{"compound": "Cl1 I2 Ir1", "space_group": "C2/m", "method": "r2SCAN+rVV10", "main component V_zz of the EFG tensor at Ir [×10²¹ V/m²]": 4.22, "quadrupole asymmetry parameter for iridium": 0.49, "magnitude of the Ir quadrupole coupling constant [MHz]": 83.2, "frequency of the uppermost Ir NQR line [MHz]": 43.3}
{"compound": "BiTa7O19", "space_group": "P-6c2", "system": "Ta on Bi's site, in the growth that favours it most", "method": "r2SCAN with HSE06 band edges", "defect formation energy E^f for a mid-gap Fermi level [eV]": 0.70}
{"compound": "Mn1 S4 Sr1 Y1", "space_group": "P-1", "method": "hybrid DFT (HSE06)", "calculated smallest direct gap [eV]": 1.63}
{"compound": "Ag1 Br1 F3 Rb2", "space_group": "Amm2", "method": "r2SCAN shifted to the HSE06 gap", "refractive index n (λ = 589 nm)": 1.05}
{"compound": "Ba1 Ca4 Rh2", "space_group": "Ima2", "method": "DFT (r2SCAN)", "electron count per formula unit in the interstitial region": 0.16}
{"compound": "Ca3Cu2Zn2P4", "space_group": "P-3m1", "method": "GW (G0W0 from HSE06)", "calculated smallest direct gap [eV]": 1.40, "calculated SOC-corrected band gap [eV]": 1.00, "calculated smallest direct gap including spin–orbit coupling (SOC) [eV]": 1.38}
{"compound": "Bi2 Ca1 Se4", "space_group": "R-3m", "system": "holes", "method": "r2SCAN + spin-orbit coupling", "remark": "The undoped crystal's own electrons and holes change the coefficient by 10 μV/K or more up to 10¹⁸ per cm³ at 600 K and up to 10¹⁹ at 900 K, and the second set's often at heavier doping and lower temperature too. Those values, of which some even have their sign reversed, hang on the gap, and on giving electrons and holes the same relaxation time. r2SCAN usually makes a gap too narrow. HSE06 gives these bands a gap of 0.58 eV", "largest ratio of power factor to scattering time at 900 K with a thermopower of at least 100 μV/K in magnitude [×10¹⁰ W/(m K² s)]": 11}
{"compound": "Bi1 La1 O1 S2", "space_group": "P4/nmm", "method": "HSE06 + spin-orbit coupling", "Seebeck coefficient S of the undoped material at 300 K [μV/K]": -270}
{"compound": "MgPt2In", "space_group": "P4/mmm", "method": "DFT (r2SCAN)", "spectral width of the indefinite-permittivity range [eV]": 0.00}
{"compound": "Al3 Co2 Ni1 Zr3", "space_group": "P-62m", "method": "r2SCAN + spin-orbit coupling", "Co orbital moment for magnetization along the c axis [Bohr magnetons]": 0.038}
{"compound": "Ge1 O6 Sr1 Te1", "space_group": "P312", "system": "Te-on-Ge antisite (Te_Ge), under the most favorable growth conditions for the defect", "method": "r2SCAN with HSE06 band edges", "remark": "further charges may be stable", "defect formation energy E^f for a mid-gap Fermi level [eV]": 0.46}
{"compound": "KAuIn3", "space_group": "I4mm", "method": "DFT (r2SCAN)", "magnitude of the Au quadrupole coupling constant [MHz]": 75.2, "frequency of the uppermost Au NQR line [MHz]": 37.6}
{"compound": "Fm-3m PrN(100)/P4/nmm BiOF(001) stack", "method": "r2SCAN+rVV10 with HSE06 band edges", "remark": "4f levels left out; this method missed its lab check", "conduction-band edge of PrN above that of BiOF [eV]": -0.37}
{"compound": "BiClTe/HfS3 vdW heterojunction", "method": "r2SCAN+rVV10", "interface dipole (ID) [eV]": 0.034}
{"compound": "O1 P1 Y1 Zn1", "space_group": "R-3m", "method": "HSE06 + spin-orbit coupling", "relaxation-time-normalized electrical conductivity of the undoped crystal at 900 K [×10¹⁸ per Ω m s]": 4.1e-05}
{"compound": "Ca2 Ir1 Zn1", "space_group": "R3m", "system": "193Ir Mössbauer effect", "method": "r2SCAN+rVV10", "quadrupole splitting (QS) at the Ir site [mm/s]": 1.78, "main component V_zz of the EFG tensor at Ir [×10²¹ V/m²]": 11.5, "quadrupole asymmetry parameter for iridium": 0.00}
{"compound": "Cu1 Hf2 Pt9", "space_group": "P4/mmm", "method": "DFT (r2SCAN)", "main component V_zz of the EFG tensor at Hf [×10²¹ V/m²]": -1.32, "magnitude of the Hf quadrupole coupling constant [MHz]": 108, "frequency of the uppermost Hf NQR line [MHz]": 23.1}
{"compound": "grossular (Ca3Al2Si3O12)", "system": "at a temperature of 300 K", "method": "DFT (r2SCAN)", "force from third-order IFCs as % of that from second-order IFCs at classical thermal displacements": 13, "percent 4-phonon contribution to τ⁻¹ of heat-carrying phonons": 3, "wave-like tunneling share of κ_L in percent": 13}
{"compound": "Pd3 Pt12 Ru1", "space_group": "P4/mmm", "method": "r2SCAN + spin-orbit coupling", "Ru orbital moment for magnetization along the c axis [Bohr magnetons]": 0.095, "orbital magnetic moment of ruthenium with spins along [110] [Bohr magnetons]": 0.114}
{"compound": "AlAs1−xSbx (x = 0.4375)/InxGa1−xAs (x = 0.5), coherently strained to (001)-oriented InP", "method": "HSE06 + spin-orbit coupling", "valence-band edge of AlAs0.5625Sb0.4375 above that of In0.5Ga0.5As [eV]": -0.069}
{"compound": "Fe2 Ir1 O8 Sr1", "space_group": "P-1", "method": "r2SCAN+U", "main component V_zz of the EFG tensor at Ir [×10²¹ V/m²]": -9.43, "quadrupole asymmetry parameter for iridium": 0.31, "magnitude of the Ir quadrupole coupling constant [MHz]": 186, "frequency of the uppermost Ir NQR line [MHz]": 94.5}
{"compound": "HfPt on top of a-SiO2", "method": "DFT (r2SCAN)", "remark": "a learned potential made the glass", "work per unit area to separate the interface without relaxation [J/m^2]": 1.891}
{"compound": "Ge/Si1−xSnx (x = 0.125), coherently strained to (001)-oriented Ge", "method": "HSE06 + spin-orbit coupling", "remark": "the electron barrier from the first layer into the second missed its lab check", "valence-band edge of Ge above that of Si0.875Sn0.125 [eV]": 0.464, "calculated E_g(Si0.875Sn0.125) [eV]": 0.733}
{"compound": "hexagonal KLiSO4", "method": "DFT (r2SCAN)", "√⟨u_c²⟩ of O at 298 K [Å]": 0.180, "rms displacement of O perpendicular to c at 298 K [Å]": 0.155}
{"compound": "O5 Pu1 Rb4", "space_group": "I4/m", "method": "DFT (r2SCAN)", "electron effective mass [mₑ]": 37.00}
{"compound": "CsCl-type EuCd", "method": "r2SCAN+U", "Θ_CW [K]": -54, "experiment": "Curie-Weiss temperature -3 K (CsCl type, sample with excess rare earth)"}
{"compound": "SrCa2Cu", "space_group": "P4/mmm", "method": "DFT (r2SCAN)", "density of states at the Fermi level [per eV per atom]": 0.49, "band value of the electronic specific heat coefficient [mJ/(mol K²)]": 4.60}
{"compound": "Cu1 Fe2 Ir1", "space_group": "Cmmm", "method": "DFT (r2SCAN)", "main component V_zz of the EFG tensor at Ir [×10²¹ V/m²]": -10.1, "quadrupole asymmetry parameter for iridium": 0.03, "magnitude of the Ir quadrupole coupling constant [MHz]": 200, "frequency of the uppermost Ir NQR line [MHz]": 99.8}
{"compound": "Cr4 In1 Ni1 S8", "space_group": "F-43m", "method": "DFT (r2SCAN)", "Θ_CW [K]": -59}
{"compound": "P-3m1 PtS2(0001)/R-3m TlBiS2(0001) stack", "method": "r2SCAN+rVV10 with HSE06 band edges", "remark": "this method missed its lab check", "conduction-band edge of PtS2 above that of TlBiS2 [eV]": -0.14}
{"compound": "Ag2CdF6", "space_group": "P-1", "method": "DFT (r2SCAN)", "ΔE_hull [meV per atom]": 48}
{"compound": "CrN", "space_group": "I41md", "method": "r2SCAN + spin-orbit coupling", "magnetocrystalline anisotropy constant [MJ/m³]": 0.0030, "MAE [meV per magnetic atom]": 0.0003}